Task: estimate the r2SCAN+rVV10 result for the (100) IrSbSe₄ surface (space group #12) (outermost layer Se, subsurface Se and IrSb).
Answer: Δz of surface Se (positive away from the slab center) 0.00 Å

Task: estimate the r2SCAN result for the (100) NdPS surface (space group #62) (outermost layer P, subsurface NdS).
Answer: Δz of surface P (positive away from the slab center) -0.10 Å